{"compound": "copper (Cu)", "space_group": "Fm-3m", "system": "external pressure of 3 GPa", "experiment": "Cu (Fm-3m) at ambient pressure: density 8960 kg/m³ (at STP); Cu (fcc, Fm-3m) at ambient pressure: a = 3.61 Å (298 K)", "method": "PBEsol", "unit-cell parameter a [angstrom]": 3.544, "volumetric mass density [g cm⁻³]": 9.482, "mean distance to the closest neighbouring atom [angstrom]": 2.506, "shortest Cu–neighbor distance in the first coordination shell [angstrom]": 2.506, "largest Cu–ligand distance in the first coordination shell [angstrom]": 2.506, "volumetric change [%]": -1.689}
{"compound": "L12 Ni₃Ge", "space_group": "Pm-3m", "method": "PBEsol", "cell volume per atom [Å³/atom]": 11.0}